compound; symmetry; case; theory; remark; result
Cd2Si2AsP3; C2; -; r2SCAN meta-GGA; -; average volume per atom 21.9 Å3/atom
SnGe8Si3; Pmm2; -; r2SCAN meta-GGA; without LO-TO splitting; highest phonon wavenumber at q = 0 (without LO–TO splitting) 458 1/cm
orthorhombic Rb3Br2Cl; Cmcm; constrained to the Cs3Br2Cl lattice; r2SCAN+D3(BJ); -; calculated lowest direct bandgap 4.590 eV
tetragonal ordered Cs0.5Li0.5I; P4/nmm; uniaxial strain ∥ [001]: +3%; GGA-PBEsol; without LO-TO splitting; highest phonon wavenumber at q = 0 (without LO–TO splitting) 313 1/cm
triclinic Li2CaMgBr4Cl2; P1; -; GGA-PBEsol; -; average volume per atom 24.0 Å3/atom
cubic V6ZnAu; Pm-3; -; PBEsol+DMFT; -; calculated electronic band gap 0.00 eV
tetragonal SrMg2SnSi; I4mm; -; r2SCAN meta-GGA; -; "elastic modulus C44 30.86 GPa; isotropic Poisson ratio (VRH) 0.232; longitudinal acoustic velocity (polycrystalline average) 4.932 km/s; isotropic aggregate VS 2.914 km/s; Debye temperature from elastic wave velocities 327.4 K"
tetragonal KCdI2Br; P4/mmm; -; DFT-LDA; -; "DOS near EF (about ±0.2 eV) 0.149 states/eV per atom; Voigt–Reuss–Hill shear modulus 11.40 GPa; modulus of elasticity (Hill average) 30.09 GPa; elastic modulus C11 51.26 GPa; elastic modulus C12 16.04 GPa; elastic modulus C13 15.02 GPa"
K2Li2Cd2Se3S; C2; -; r2SCAN meta-GGA; -; heat of formation -1.20 eV per atom
rhombohedral LiSc2TaO6; R3; (0001) biaxial strain, ε = +2.25%; r2SCAN meta-GGA; -; lowest optical phonon frequency at Γ (imaginary shown as negative) 155.2 1/cm
orthorhombic ZnAgIn2Al6; Amm2; -; HSE06 hybrid DFT; -; calculated electronic band gap 0.00 eV
orthorhombic W3VCN; Imm2; (010) biaxial strain, ε∥ = +3%, ε⊥ = 0; HSE06 hybrid DFT; -; calculated electronic band gap 0.00 eV
monoclinic Ga2S2Te; Cc; uniaxial strain ∥ [100]: +1.5%; r2SCAN+SOC; -; calculated electronic band gap 2.10 eV
trigonal Li2TiN2; P-3m1; uniaxial strain ∥ [1-100]: -1.2%; GGA-PBEsol; -; total (electronic + ionic) dielectric constant 97.5
HfW2VC4; P4/mmm; -; HSE06 hybrid DFT; -; DOS near EF (about ±0.2 eV) 0.337 states/eV per atom
trigonal ordered Mg0.5Hg0.5S0.25Se0.75; P3m1; -; HSE06 hybrid DFT; -; calculated lowest direct bandgap 1.027 eV